Calculated properties

Cu4Zn3 [I4/mmm, tetragonal]
functional: HSE
density of states within about 0.4 eV of the Fermi level: 0.210 states/eV per atom

BaSr4Ca [Amm2, orthorhombic]
functional: HSE
density of states within about 0.4 eV of the Fermi level: 1.258 states/eV per atom
shear modulus (Hill average): 6.69 GPa
Young's modulus (Hill average): 16.77 GPa
highest zone-centre vibration of the computed cell: 101.1 cm⁻¹
energy of mixing from Ba5Ca and Sr5Ca in the P-62m structure: 3.320 meV/atom
Poisson's ratio (Hill average): 0.253

HfTa5N6 [P-3m1, trigonal], Zr_Hf, on 1 of 4 sublattice sites
functional: r²SCAN
density of states within about 0.4 eV of the Fermi level: 0.291 states/eV per atom

YScB4 [P6/mmm], Zr substituting for Y, 1 in 9
functional: rev-vdW-DF2
density of states within about 0.4 eV of the Fermi level: 0.309 states/eV per atom